Simulation summary

Si(100)-(2×1) with the dangling bond of every dimer atom saturated by one F, Sn atom (in C6H18N3Sn; bonded to 3 N, and to F of the surface) of reacted Sn(NMe2)4 (split into C6H18FN3Sn (with F from the slab, with no bond to the surface) and C2H6N (on Si)), 0.85 nm⁻² coverage | r²SCAN+rVV10 (remark: other products may be lower) | shortest bond length Sn-N: 2.00 Å | longest bond length Sn-N: 2.02 Å | bond length Sn-F (to the surface): 2.00 Å | height above the adsorbate-free surface's top heavy atom: 2.2 Å
hydroxylated (-111) face of monoclinic-phase HfO2 bearing 2.3 terminal and 2.3 bridging OH groups per square nanometer, Sn atom (in C4H12N2Sn; bonded to 2 N, and to 2 O of the surface) of the adsorbed product of the step O-H* + O-Sn(NMe2)3* → (O)2Sn(NMe2)2* + HNMe2 (earlier: Sn(NMe2)4 binds at O-H and loses NMe2 as HNMe2), 0.76 nm⁻² coverage | r²SCAN+rVV10 (remark: the product may have lower forms) | shortest bond length Sn-N: 2.02 Å | longest bond length Sn-N: 2.17 Å | shortest bond length Sn-O (to the surface): 1.93 Å | longest bond length Sn-O (to the surface): 2.01 Å | height above the adsorbate-free surface's top heavy atom: 0.6 Å
clean (-111)-oriented monoclinic ZrO2 surface, Sn atom (bonded to 4 N, and to 2 O of the surface) of intact adsorbed Sn(NMe2)4, 0.75 nm⁻² coverage | r²SCAN+rVV10 | shortest bond length Sn-N: 2.05 Å | longest bond length Sn-N: 2.21 Å | shortest bond length Sn-O (to the surface): 2.24 Å | longest bond length Sn-O (to the surface): 2.38 Å | height above the adsorbate-free surface's top heavy atom: 1.7 Å